Calculated properties

a-Hf0.7In0.3O1.85 in contact with GaN
functional: r²SCAN with hybrid band edges
remark: a learned potential made the glass
valence-band edge of the semiconductor above that of the insulator: 1.189 eV